DFT results

Within DFT-PBEsol, Sr substituting for Mg in Ba2MgIrO6 [Fm-3m] (1 in 4) (remark: not the ground state; doubtful: the cells may be in different spin or electronic states, so their differences needn't come from the stated change) is found to have a total spin moment ms of the cell of 0.001 Bohr magnetons.
The neutral Sn vacancy in CaSnN2 [R-3m] (periodic cell with 28 atoms) was studied in PBEsol+D3(BJ), where its total spin moment ms of the cell equals 3.99 Bohr magnetons and its largest single-site spin moment (m_max) equals 0.491 Bohr magnetons.
Cd9Al2Zn13O24 [P31m] (pair in the middle configuration) was studied in SOGGA (remark: doubtful: the moment doesn't fit the electron count, so bands are partly filled on this k-mesh), where its total spin moment ms of the cell equals 0.863 Bohr magnetons and its largest single-site spin moment (m_max) equals 0.026 Bohr magnetons.
The neutral Lu vacancy in LaLuAl2O6 [Imm2] (periodic cell with 40 atoms) was studied in DFT-r2SCAN, where its total spin moment ms of the cell equals 3.001 Bohr magnetons and its largest single-site spin moment (m_max) equals 0.437 Bohr magnetons.